Computed values

crystal, system, theory, remark, frequency below which phonons contribute 50% of κL [THz], phonon mean free path Λ corresponding to a normalized cumulative thermal conductivity of 50% [nm]
4H-SiC, "F on the C site, 4H polytype, hexagonal (h) C site, neutral, 1 unpaired electron, F relaxed off the site, 1e20 defects/cm³, 300 K, relaxation-time approximation", r2SCAN + T-matrix and Boltzmann transport, "this method missed its lab check; leaves out scattering by the defect's spin or reorientation; may not be converged in the phonon mesh; rough, as a distortion around the defect is nearly unstable", 2.4, 1900